Simulation summary

Compound; Space group; Case; Functional; Remark; Result
low-cristobalite SiO₂(101) (single-silanol coverage: 4.9 nm⁻²); -; "band of the skeletal bend at CH bonded to two C and Hf (mixed with the bend of CH bonded to two C and Hf; skeletal bend at Hf bonded to six C and two O; the highest in wavenumber of 3 such; one mode per cell) at the reacting site after the step O-H* + Hf(MeCp)2Me(OMe) → O-Hf(MeCp)Me(OMe)* + MeCpH, cell area 1.6 nm²"; DFT (PBEsol); "such values missed their lab check in r2SCAN+rVV10; the product may have lower forms"; harmonic frequency 840 cm-1
OH-terminated amorphous InGaZnO₄ (6.9 OH nm⁻²); -; "band of the bend of OH bonded to Ga and In (the lower in wavenumber of 2 such; one mode per cell) at the reacting site before the step O-H* + O-SiH3* → (O)2SiH2* + H2 (earlier: SiH3(NiPr2) binds at O-H and loses NiPr2 as HNiPr2), cell area 1.2 nm²"; rev-vdW-DF2; "such values missed their lab check in r2SCAN+rVV10; one small patch, and a learned potential made the glass; less sure, as it couples to atoms that were held"; harmonic frequency 399 cm-1
pristine Mo(110); -; "band of the wag of H bonded to Mo and Si (the higher in wavenumber of 2 such; one mode per cell) at the reacting site before the step SiH2Cl* → SiH2* + Cl* (earlier: SiH2Cl2 dissociates at its bond to Cl), cell area 1.1 nm²"; rev-vdW-DF2; such values missed their lab check in r2SCAN+rVV10; harmonic frequency 550 cm-1
Si(100)-(2×1), with one H on each dimer atom; -; "band of the C-C stretch of CH3 bonded to C (mixed with the rock of CH3 bonded to C; the 3rd highest in wavenumber of 3 such; 4 modes per cell) at the reacting site after the step Si-H* + Hf(NEt2)4 → Si-Hf(NEt2)3* + HNEt2, 1.2 nm² cell"; r2SCAN+rVV10; the product may have lower forms; "intensity-weighted band centre (harmonic) 911 cm-1; harmonic frequency with H replaced by D 749 cm-1"
bare Rh(111); -; band of the symmetric N-C stretch of CH3 bonded to N (one mode per cell) at the reacting site before the step NMe2* + H* → HNMe2 (earlier: HNMe2 dissociates at a bond to H), 1.0 nm² cell; r2SCAN+rVV10; such values missed their lab check in r2SCAN+rVV10; "harmonic frequency 920 cm-1; harmonic frequency with H replaced by D 803 cm-1"
β-phase Si₃N₄ (0001) surface with areal densities of 6.0 NH₂/nm² and 6.0 NH/nm²; -; "band of the scissor of NH2 bonded to Si (mixed with the scissor of NH2 bonded to Hf and Si; one mode per cell) at the reacting site after the step N-H* + N-HfCl3* → (N)2HfCl2* + HCl (earlier: HfCl4 binds at N-H and loses Cl as HCl), cell area 1.5 nm²"; DFT (PBEsol); "such values missed their lab check in r2SCAN+rVV10; another conformer than in r2SCAN+rVV10; the product may have lower forms"; harmonic frequency 1443 cm-1
hydroxylated monoclinic HfO2(001), with 7.6 bridging OH per nm²; -; "band of the antisymmetric Hf-O stretch of O bonded to three Hf (mixed with the skeletal bend at Hf bonded to six O; skeletal bend at Hf bonded to seven O; the higher in wavenumber of 2 such; one mode per cell) at the reacting site before the step O-H* + O-HfCl3* → (O)2HfCl2* + HCl (earlier: HfCl4 binds at O-H and loses Cl as HCl; one surface proton had also moved), 1.1 nm² cell"; DFT (PBEsol); such values missed their lab check in r2SCAN+rVV10; harmonic frequency 626 cm-1
pristine Ru(0001); -; "band of the C-C stretch of CH bonded to two C and Ru (mixed with the bend of CH bonded to two C and Ru; the 5th highest in wavenumber of 5 such; one mode per cell) at the reacting site after the step RuCp2 → Ru(C5H5)* + C5H5*, cell area 1.0 nm²"; DFT (PBEsol); "such values missed their lab check in r2SCAN+rVV10; the product may have lower forms"; harmonic frequency 912 cm-1
wurtzite GaN; P63mc; Ge on Ga's site next to Mg on Ga's site, charge 0, C1 symmetry, local vibrational mode: the 4th highest of 4, in a phonon gap; DFT (r2SCAN); its lab check passed, but had no case like this; "harmonic vibrational frequency 365 cm-1; ω_harm (²⁶Mg substituted for ²⁴Mg at the defect Mg) 360 cm-1"
hydroxylated α-Al2O3(0001), with 15.3 bridging OH per nm²; -; band of the O-H stretch of OH bonded to two Al (one mode per cell) at the reacting site after the step O-H* + Ru(EtCp)2 → O-Ru(EtCp)* + EtCpH, 1.4 nm² cell; r2SCAN+rVV10; "such values missed their lab check in r2SCAN+rVV10; the product may have lower forms"; "harmonic frequency 3807 cm-1; anharmonic frequency (Morse estimate) 3620 cm-1; harmonic frequency with H replaced by D 2770 cm-1"